First-principles data

AlGa2InP4(11-20) (#156), film 9.8 angstroms in thickness / HLE17 / electron affinity 4.5 eV
Sn2Si5 (#12), phosphorus on the silicon site (PSi) (site 2 of 5), 1 out of 30 / DFT (r2SCAN) (remark: doubtful) / net spin magnetisation per cell 0.250 Bohr magnetons / maximum atom-resolved spin moment 0.025 Bohr magnetons
AlGaSe3(11-20) (#161), film 9.7 angstroms in thickness / hybrid DFT (HSE06) (remark: doubtful: the cells may differ in a second way, such as a distortion that only some of them made, so their differences needn't come from the stated change) / ionization potential 6.4 eV
Hf3ZrC2Sn2 (#156), neutral vacant carbon site (VC) (next to 6 Hf), 32-atom supercell, elemental reference states / DFT (r2SCAN) / E_f 3.5 eV
Mo8Ti(100) (#12), film 18.0 angstroms in thickness / DFT (r2SCAN) / density of states within about 0.2 eV of the Fermi energy 0.613 states/eV per atom
NiMgP2O7 (#5), neutral vacant oxygen site (VO) (site 3 of 4), 33-atom simulation cell / DFT (r2SCAN) / net spin magnetisation per cell 6 Bohr magnetons / maximum atom-resolved spin moment 1.739 Bohr magnetons
HfTi2Ge2 (P4/mbm), (100) surface, 10.4 Å film / optPBE-vdW / density of states within about 0.2 eV of the Fermi energy 1.046 states/eV per atom
InAg4Au, (100) slab, ca. 13 Å thick, in the ordered crystal's own setting, outermost Ag sites occupied by Pd / DFT-PBEsol / calculated band gap 0.0 eV
MgSi2O5(001) (#63), film 9.6 angstroms in thickness / hybrid DFT (HSE06) / calculated band gap 5.2 eV
HgZn4Te5 (Imm2), (010) surface, 10.9 Å film / hybrid DFT (HSE06) / ionization potential 5.5 eV
GaTa5Si2 (#140) / DFT (r2SCAN) / lattice parameter a 6.574 Å / length of lattice vector c 11.90 Å
Cu2ScY(110) (#123), film 7.0 angstroms in thickness / hybrid DFT (HSE06) / work function 3.2 eV
Cu2Au5(001) (#15), film 10.9 angstroms in thickness / hybrid DFT (HSE06) / calculated band gap 0.0 eV
Ni3CoGe4 (#6), neutral vacant germanium site (VGe) (site 3 of 4), 32-atom supercell, elemental reference states / DFT-PBEsol / E_f 2.9 eV
Mo2Cu3O9 (#2), selenium on the copper site (SeCu) (site 1 of 3), 1 out of 6 / hybrid DFT (HSE06) / calculated largest eigenvalue gap in the neighborhood of the Fermi level 0.837 eV / calculated highest occupied to lowest unoccupied eigenvalue gap 0.667 eV / net spin magnetisation per cell 3 Bohr magnetons / maximum atom-resolved spin moment 0.739 Bohr magnetons
Ni2ZrSnO6 (R3) / HISS (remark: not the ground state) / calculated largest eigenvalue gap in the neighborhood of the Fermi level 5.359 eV / calculated highest occupied to lowest unoccupied eigenvalue gap 5.359 eV / maximum atom-resolved spin moment 1.767 Bohr magnetons
GaLiSi2O6 clinopyroxene(001) (#15), film 9.9 angstroms in thickness / r²SCAN+D4 / electron affinity 3.6 eV
Sn2Ge7C3 (#8), silicon on the carbon site (SiC) (site 2 of 3), 1 out of 9 / DFT (r2SCAN) / lattice parameter a 16.52 Å / unit cell dimension b 3.781 Å / length of lattice vector c 7.518 Å / average distance from the impurity site to the 4 nearest atoms 2.410 Å / relative change in volume per atom 3.244 %
Al7Nb6 (#166), mercury on the aluminum site (HgAl) (6-fold site), 1 out of 28 / HSE03 / density of states within about 0.4 eV of the Fermi energy 0.498 states/eV per atom
PtGeTe(010) (#29), film 18.9 angstroms in thickness / DFT (r2SCAN) / electron affinity 5.0 eV
Pd2Pt3Fe4 (#12) / vdW-DF-cx / net spin moment 1.5 μ_B/atom
Ga2CaAs2 (#194) / evGW0@r²SCAN / calculated largest eigenvalue gap in the neighborhood of the Fermi level 0.600 eV / calculated highest occupied to lowest unoccupied eigenvalue gap 0.600 eV
Fe2WV (#123) / PET-OMat-S (machine-learned potential) / min. optical phonon freq. at Γ (imag. as negative) 129.8 cm^-1
GaAgSc (#194) / DFT (r2SCAN) / density of states within about 0.4 eV of the Fermi energy 0.625 states/eV per atom